Computed values

Nb-doped WS₂ (10^20.27 cm⁻³) grown at 900 °C with an anion share of 0.4 by VASP (PBEsol with hybrid band edges) (remark: in holes, at the solubility limit) -> log10 of the doping limit per cm³ 19.43